compound & symmetry & theory & remark & Ir$_{3}$Rh$_{3}$Al$_{2}$–Ir$_{3}$Rh$_{3}$Ti$_{2}$ mixing energy (Pmmm endmembers as reference) [meV/atom] \\
\hline
Ir$_{6}$Rh$_{6}$Ti$_{3}$Al & Fmm2, no. 42 & vdW-DF3-opt1 & doubtful: it includes the strain energy of another functional's geometry & -6.084 \\